First-principles data

1. NiP2TeO8 (P-1, triclinic): r²SCAN+U and HSE06 electronic permittivity 3.08, ionic permittivity 5.08, refractive index 1.76, birefringence 0.128, reflectance below the gap 0.075, electronic polarisability 15.7 Å³ per formula unit
2. beta-Mg2V2O7, temperature: 300 K: DFT-r2SCAN lattice thermal conductivity 2.5 W/(m K), isotopically pure lattice thermal conductivity 2.5 W/(m K), lattice thermal conductivity in 100 nm grains 2.2 W/(m K), lattice thermal diffusivity 1.0 mm²/s, isochoric heat capacity 2.48 MJ/(m³ K), heat capacity weighted anharmonic linewidth percent of frequency 3.9
3. ZrSi2-type TiGe2: DFT-r2SCAN phonon-limited resistivity at 300 K 27.0 μΩ cm; vs lab value: TiGe2 (Fddd): resistivity 20 μΩ cm
4. LaY3S6 (P21/m, monoclinic), temperature: 300 K: DFT-r2SCAN lattice thermal conductivity within one 100 nm grain (a) 1.6 W/(m K), lattice thermal conductivity within one 100 nm grain (b) 3.3 W/(m K), lattice thermal conductivity within one 100 nm grain (c) 2.1 W/(m K)
5. Bi2FeInO6 (R3, rhombohedral), temperature: 300 K: r²SCAN+U median free path (heat carriers) 39 nm, median speed (heat carriers) 2.3 km/s, median lifetime (heat carriers) 14 ps
6. B2 LaMg (Pm-3m): DFT-r2SCAN (remark: without LO-TO splitting) highest zone-center phonon frequency 200 cm-1
7. cubic HgF2, electrons as charge carriers: HSE06 with spin–orbit coupling Seebeck coefficient at 600 K (doping 1e+18 per cm³) -447 μV/K, Seebeck coefficient at 600 K (doping 1e+19 per cm³) -254 μV/K, Seebeck coefficient at 600 K (doping 1e+20 per cm³) -93 μV/K
8. RbGeBr3 (Pna21): r²SCAN+rVV10 rms displacement at 298 K (Br, a) 0.203 Å, rms displacement at 298 K (Br, b) 0.202 Å, rms displacement at 298 K (Br, c) 0.198 Å
9. BaAu2P4 (Fddd, orthorhombic): r²SCAN with spin–orbit coupling (remark: The undoped crystal's own electrons and holes change the coefficient by 10 μV/K or more up to 10¹⁸ per cm³ at 600 K and up to 10¹⁹ at 900 K, and the second set's often at heavier doping and lower temperature too. Those values hang on the gap, and on giving electrons and holes the same relaxation time. r2SCAN usually makes a gap too narrow. HSE06 gives these bands a gap of 0.75 eV) undoped Seebeck coefficient (300 K) 336 μV/K, undoped Seebeck coefficient (600 K) 197 μV/K, undoped Seebeck coefficient (900 K) 152 μV/K
10. MgMnGa2O6 (R3, rhombohedral), temperature: 600 K: r²SCAN+U lattice thermal conductivity 5.5 W/(m K), isotopically pure lattice thermal conductivity 5.6 W/(m K), lattice thermal conductivity in 100 nm grains 4.0 W/(m K), lattice thermal diffusivity 1.4 mm²/s, isochoric heat capacity 3.93 MJ/(m³ K), heat capacity weighted anharmonic linewidth percent of frequency 3.3
11. Gd3ScO6 (Cmc21, orthorhombic), temperature: 300 K: DFT-r2SCAN frequency below which heat is carried (50%) 46 cm-1, frequency below which heat is carried (90%) 147 cm-1
12. CaAgF4 (I4/mcm, tetragonal): DFT-r2SCAN energy above hull 0.0 meV/atom, cohesive energy 4.21 eV/atom, density 4.54 g/cm³